{"compound": "gallium(III) arsenide", "system": "arsenic-magnesium pair (As_Ga–Mg_Ga)", "method": "HSE06 hybrid DFT", "binding energy ((As_Ga-Mg_Ga)[+1] formed from As_Ga[+2] + Mg_Ga[-1], positive = bound) [eV]": 0.56, "binding energy ((As_Ga-Mg_Ga)[0] formed from As_Ga[+1] + Mg_Ga[-1], positive = bound) [eV]": 0.31, "binding energy ((As_Ga-Mg_Ga)[-1] formed from As_Ga[0] + Mg_Ga[-1], positive = bound) [eV]": 0.07}